V4Co4Ge5 in P-43m by r²SCAN -> total magnetic moment per atom 0.15 μ_B/atom